DFT results

At the PBE+D3 level, monoclinic Ga4Se2STe3 in Cm (remark: doubtful: it includes the strain energy of another functional's geometry) shows a ΔE_mix vs. Cm Ga4Se3Te3 and Cm Ga4S3Te3 of -15.8 meV atom⁻¹.